Calculated properties

r2SCAN+rVV10 with HSE06 band edges gives the P interstitial (P(i)) in CdI2-type hafnium(IV) sulfide (remark: a lower state may be missing) a zero-phonon line (ZPL) for hole capture at q = -1 of 1.25 eV, a relaxation energy E_rel (hole capture, initial charge -1) of 0.55 eV, a mean energy of the phonons coupled to hole capture by a centre of charge -1 of 25 meV and a classical nonradiative hole-trapping barrier (defect charge -1 before capture) of 0.23 eV. HSE06+rVV10 on r2SCAN+rVV10 geometries gives single Sr atom on suspended single-layer 1T-PtS2 with one V_S in the top face (remark: the same calculation in r2SCAN+rVV10 missed its lab check) a −ΔE_ads at the most stable site, relative to the free atom of 4.53 eV, an energy of the transition state for crossing the sheet, with the free atom as zero of -1.61 eV, a ΔE_min (ref. adatom on pristine sheet) of -1.63 eV and a transition-state energy of through-layer migration, adatom on the pristine layer as reference of 1.29 eV. r2SCAN-D4/SMD//B3LYP-D4 with no outer waters and a literature proton hydration energy gives the reaction [Bi(C2HO4)(H2O)6]²⁺ ⇌ [Bi(C2O4)(H2O)6]⁺ + H⁺ in aqueous solution (ligand, in any protonation state: oxalate) (remark: the same calculation in ωB97M-V/SMD missed its lab check; the method's mean absolute error on like measurements is 4.0 log units) a dissociation constant (pKa, 25 °C) of -4.3. r2SCAN on r2SCAN+rVV10 geometries gives a C atom (in C9H24HfN3; bonded to 3 H and C; one of 3 alike) of the adsorbed product of the step O-H* + Hf(NEtMe)4 → O-Hf(NEtMe)3* + HNEtMe on (0001)-oriented α-Al2O3 with its surface hydroxylated to 15.3 bridging OH per nm² (at a coverage of 0.73/nm²) (remark: the product may have lower forms) an initial-state ΔBE(C 1s) range across like atoms (max − min) of 0.11 eV. rev-vdW-DF2 gives AlHI adsorbed on Al/Cu-terminated η2-CuAl(001) (axes b < c < a) a shortest Al_ads–Al_surf distance of 2.49 Å, a d(Al_ads–Cu_surf), shortest of 2.61 Å, a d(H_ads–Al_surf), shortest of 1.82 Å, a d(I_ads–Al_surf), shortest of 2.96 Å, an internal Al-H bond length of the adsorbate of 1.72 Å and an internal Al-I bond length of the adsorbate of 2.64 Å. RPBE//rev-vdW-DF2 predicts that MoCp2Cl2 adsorbed on Mo(110) precovered with 14.3 Zn per nm² (lateral cell area: 1.75 nm²) (remark: the same calculation in rev-vdW-DF2 missed its lab check on clean surfaces; an adsorbed state may be short-lived; it may split as it lands; the clean surface was searched harder than the layer; it binds differently on the clean surface) has a ΔE_ads relative to the clean surface (positive = weaker adsorption) of 0.91 eV. r2SCAN+rVV10 gives the etch step *Al + *NH2 + HCl(g) → *Al-Cl + NH3(g) (HCl turning NH2 into NH3; once the site has reacted with 1 HCl) on AlN(10-10), with one F on each top Al and one H on each top N (0.93 nm² cell) a theoretical HOMO–LUMO gap of the thin slab before the step, including surface states of 5.26 eV. ωB97M-V/SMD//B3LYP-D4 with 12 explicit outer waters gives the neutral complex [B(H3SiO4)2(OH)] in water (trigonal planar, singlet, ligand bound by 2 O, protonated at O ×6; ligand, in any protonation state: silicate) a total IAO charge of the explicit outer hydration shell of 0.32 e. r²SCAN gives an O atom (bonded to 4 Zn; 2.76 Å from the defect) at interstitial H (charge -1; as H on metal; nearest metals Zn at 1.6 Å, Zn at 1.7 Å, Zn at 2.4 Å, Zn at 2.5 Å and In at 3.1 Å) in indium zinc oxide (amorphous, 1 In per 5 Zn) (remark: such values missed their lab check; a learned potential made the glass; usually not the lowest form at this charge; the sign means little, as η is near 1) a ¹⁷O quadrupole coupling C_Q (eQV_zz/h) of -0.87 MHz and an electric field gradient asymmetry parameter of 0.96. r²SCAN gives N_C substitutional defect at a 30° Shockley partial with C core in carborundum (SiC) (F-43m) (Burgers vector 1/6⟨112⟩, line along ⟨110⟩, glide plane (111), core structure: glide set, with its core atoms paired along the line, one defect per 12.3 Å of line) (remark: this method missed its lab check in Si) a defect–dislocation binding energy at midgap EF, q = 0 at the core and q = +1 in the bulk, positive for attraction of 1.23 eV and a binding energy to the dislocation in charge state +1 (positive = attractive) of 0.39 eV. HSE06 predicts that the B-Li pair (BGa–LiGa) in wurtzite gallium mononitride (P6_3mc) (charge -1, spin 1/2, about C1 symmetry, nucleus: Ga with 4 N at 1.93 to 2.01 Å, 2.01 Å from the atom with the most spin) (remark: the isotropic part lacks core polarization) has a gallium-69 hyperfine parameter along the principal axis of weakest coupling of -92.5 MHz, an intermediate-magnitude principal value of the ⁶⁹Ga hyperfine tensor of -94.3 MHz and a ⁶⁹Ga A-tensor eigenvalue of largest magnitude of -96.9 MHz. RPBE//rev-vdW-DF2 predicts that Sc(Me-amd)3 adsorbed on Al/Sc-terminated Al3Sc(111) precovered with 6.9 CH3 per nm² (2.03 nm² cell, Me-amd: N,N'-dimethylacetamidinate) (remark: the same calculation in rev-vdW-DF2 missed its lab check on clean surfaces) has a binding energy to the surface (negative if bound) of 0.94 eV. PBE0-D3(BJ)//ωB97X-D3(BJ) gives the gas-phase dissociation Ni(OH)(dmap) → Ni(dmap) + OH (dmap: 1-dimethylamino-2-propoxo) (remark: not checked against measurements) a ΔE_diss(0 K) of 4.14 eV. HSE06 predicts that an O vacancy with added 2 F near the interface of Al2O3 on cation-terminated In0.5Ga0.5As(001) (0.1 Å into the In0.5Ga0.5As from interface 1, the upper cation-terminated (001) face of In0.5Ga0.5As against Al2O3) (remark: one site in one model; one charge is only metastable; a nearby site is lower; a lower state of another sort isn't counted; this method missed its lab check) has a Fermi level position above the In0.5Ga0.5As VBM where the stable charge state changes between 0 and -2 of 1.05 eV. rev-vdW-DF2 gives ClF3 adsorbed on the clean Al(111) surface (coverage 0.91 per nm², reacted: split into Cl (on Al) and 3 × F (on Al), 3 Cl-F bonds opened) a length of the shortest adsorbate-to-surface F-Al bond of 1.67 Å. r²SCAN predicts that an O atom (neighbours Zn at 1.96 Å (which has 5 O), In at 2.07 Å (5 O), In at 2.25 Å (6 O), In at 2.30 Å (6 O)) in amorphous In-Zn oxide (In:Zn = 2:1) (defect-free, quenched sample 5) (remark: not checked against measurements; a learned potential made the glass) has an O 1s binding energy shift in the initial-state approximation, relative to the O mean in the pristine film of -0.17 eV. ωB97M-V/SMD//B3LYP-D4 with no outer waters predicts that the aqueous conversion of [La(H3SiO4)2(H2O)6]⁺ (square antiprismatic, singlet, ligand bound by 2 O, protonated at O ×6) to [La(H3SiO4)2(H2O)4]⁺ (octahedral, singlet, ligand bound by 2 O, protonated at O ×6) (balanced by liquid water; ligand, in any protonation state: silicate) (remark: not checked against measurements) has a change in standard Gibbs free energy at 25 °C of 18.6 kJ mol⁻¹. HSE06 predicts that As at the Zr position (AsZr) in monoclinic zirconium oxide (net spin moment: 1 μB for charge 0, 0 μB for charge -1) (remark: one charge is never the lowest (negative U); such barriers missed their lab check, and real ones can be far lower) has a classical barrier for electron capture at charge state 0 (configuration-coordinate diagram) of 0.85 eV and a Marcus activation energy for electron capture by the defect in charge state 0 of 1.17 eV. rev-vdW-DF2 predicts that an ordered monolayer of the amine C8H19N (R-NH2 → RNH2*, R = octyl) on bare Au(111) surface (areal density 5.49 nm⁻², 2-molecule supercell) (remark: without the herringbone reconstruction; not every molecule is bonded to the surface) has a n(gauche) for the tail bonds of 0 per cell, an average number of bonds anchoring the adsorbate to the surface of 0.5 per molecule and a N(molecule)–Au(surface) bond length of 2.37 Å. PBEsol predicts that the band of the O-H stretch of hydrogen-bonded OH bonded to Ge (mixed with the O-H stretch of hydrogen-bonded OH bonded to Si; the lower in wavenumber of 2 such; one mode per cell) at the reacting site before the step Ge-O-H* + HfCl4 → Ge-O-HfCl3* + HCl (earlier: GeCl4 binds at O-H and loses Cl as HCl, then H2O replaces the grafted group's Cl with OH, releasing HCl (three times)) on α-cristobalite SiO2(101) with 4.9 single silanols per nm² (1.6 nm² cell) (remark: not checked against measurements) has an IIR per cell (E ⊥ surface) of 2.2 km/mol. harmonic transition-state theory on optB88-vdW//rev-vdW-DF2 predicts that the reaction CuI* → Cu* + I* on Al-terminated θ-CuAl2(001) precovered with 6.2 C2H5 per nm² (1.46 nm² cell) (remark: the same calculation in rev-vdW-DF2 missed its lab check on clean surfaces' barriers; the surface itself rearranges; the layer rearranges into a lower form than its reference; an adsorbed atom has sunk below the surface; the layer has a lower arrangement that the search missed; the barrier may be too high, as the path starts above the reactants' lowest state; the saddle has no imaginary mode on a rigid slab) has a log₁₀(k_−1/s⁻¹), reverse step, per site with θ = 1 for each reacting adsorbate, T = 300 °C of 5.5. DD-PBE0 on r2SCAN geometries predicts that an extra Mg atom in amorphous Zn2SiO4 (charge +2, Fermi level at mid-gap, mean over cells' lowest sites) (remark: not checked against measurements; a learned potential made the glass) has a dissolution energy with respect to a free Mg atom of -6.30 eV. r2SCAN+rVV10 gives the reaction Si-H* + Y(MeCp)3 → Si-Y(MeCp)2* + MeCpH (ligand exchange on a hydrogen-ended surface) on Si(100)-2×1 fully terminated by H–Si–Si–H dimers (lateral cell size 1.18 nm²) (remark: so low a frequency is only rough) a lower bound for the imaginary frequency ν‡ at the saddle point of 78 cm^-1. harmonic transition-state theory on rev-vdW-DF2 gives the reaction Ir(MeCp)(cod)* → Ir(MeCp)* + cod* on Ir(211) precovered with 7.7 NH per nm² (1.82 nm² cell, cod: 1,5-cyclooctadiene) (remark: this method missed its lab check on clean surfaces' barriers; DFT didn't follow the whole path; may be too fast, as any rise to the separated fragments isn't counted) a log₁₀ of the forward rate constant kf (s⁻¹) at 200 °C of -3.4, a log₁₀ of the forward rate constant kf (s⁻¹) at 300 °C of -0.4, a log₁₀ of the forward rate constant kf (s⁻¹) at 400 °C of 1.7 and a log10 of the reactive uptake coefficient at 300 °C, excluding site blocking by the layer of -9.9.